Calculated properties

## Tm2InTe (Cmcm, No. 63)
r2SCAN+rVV10 results
volume: 27.0 Å³/atom